Calculated properties

CaPuGe2O7 (C2, no. 5) by r²SCAN+U -> average volume per atom 14.5 Å3/atom
PdPt5Zn6 intermetallic (P2/m, no. 10) by r²SCAN -> small-sphere absorption in water over the 400–700 nm range 21 μm²/μm³, small-sphere absorption in water over the 700–1350 nm range 5.7 μm²/μm³